Simulation summary

According to MACE-MPA-0 (machine-learned potential), Ta3NbCr4B8 (Cm) has an incompressibility of 290 GPa.

According to DFT-HSE06, monoclinic Sc2IrNi2Pt (C2/m, No. 12) has a near-Fermi-level density of states (DOS, window half-width ≈ 0.4 eV) of 0.608 states/eV per atom, a G_VRH of 71.50 GPa, an isotropic Young's modulus in the Voigt–Reuss–Hill (VRH) scheme of 190.0 GPa, a maximum phonon frequency at Γ (simulation cell) of 328.9 cm-1, a ν_VRH of 0.329 and a polycrystalline P-wave velocity of 5.069 km/s.

At the r²SCAN+SOC level, trigonal HfTi3C2As2(11-20) surface (P3m1, No. 156) (8.0 Å film) (remark: doubtful: it includes the strain energy of another functional's geometry) shows an E_surf of 2.02 J/m^2.

At the DFT-r2SCAN level, a Ge-for-As substitution (site 1 of 3) in orthorhombic Ga7BAs4Sb4 (Amm2, No. 38) (12.5% Ge) shows a lattice parameter along the a axis of 4.056 angstrom, a unit cell dimension b of 8.183 angstrom, a unit-cell edge length c of 23.40 angstrom, a mean dopant-site bond length (CN = 4) of 2.424 angstrom and a volume change per atom of -0.113 %.

According to DFT-HSE06, SrCaHf2Sb4 (P2/m) has a near-Fermi-level density of states (DOS, window half-width ≈ 0.4 eV) of 0.157 states/eV per atom.

At the DFT-r2SCAN level, CrB-type YGe(100) surface (4.2 Å film) shows a near-Fermi-level density of states (DOS, window half-width ≈ 0.2 eV) of 0.542 states/eV per atom.

At the HSEsol level, trigonal V2Mo3Cr4(10-10) surface (P-3m1, No. 164) (7.3 Å film) shows an electron work function of 4.18 eV.

At the optB88-vdW level, tetragonal Hf3Si2 (P4/mbm, No. 127) shows a near-Fermi-level density of states (DOS, window half-width ≈ 0.4 eV) of 0.646 states/eV per atom.

According to DFT-r2SCAN, a Se-for-Te substitution in tetragonal Ga2S2Te (I41md, No. 109) (1 in 6) has a substitution energy E_sub of -0.35 eV.

According to r²SCAN+rVV10+SOC, a Bi-for-Ta substitution in rhombohedral Zr3TaS8 (R-3m, No. 166) (1 in 4) has a near-Fermi-level density of states (DOS, window half-width ≈ 0.4 eV) of 0.251 states/eV per atom.

At the DFT (LDA) level, orthorhombic KNi2Sb2P2(100) surface (Immm, No. 71) (6.3 Å film) shows a near-Fermi-level density of states (DOS, window half-width ≈ 0.2 eV) of 0.565 states/eV per atom.

At the WC level, monoclinic In3Ga3N5As (Cm, No. 8) shows a near-Fermi-level density of states (DOS, window half-width ≈ 0.4 eV) of 0.080 states/eV per atom.

According to rVV10, a neutral missing Bi atom (site 2 of 5) in triclinic Bi5SbS4Te5 (P1, No. 1) (30-atom cell, from the pure elements) (remark: doubtful) has an E_form of 1.80 eV.

According to DFT-HSE06, a neutral missing Mo atom in trigonal Nb4MoCN4 (P3m1, No. 156) (40-atom cell, from the pure elements) (remark: doubtful: it includes the strain energy of another functional's geometry) has an E_form of 5.96 eV.

At the DFT-PBEsol level, a neutral missing Co atom (7-fold site) in tetragonal Nb4Co5Sb5 (I-4, No. 82) (28-atom cell, from the pure elements) shows an E_form of 2.23 eV.

At the DFT-HSE06 level, cubic NbCr(110) surface (Pm-3m, No. 221) (4.3 Å film) shows a net magnetic moment μ of 1.01 μ_B/atom.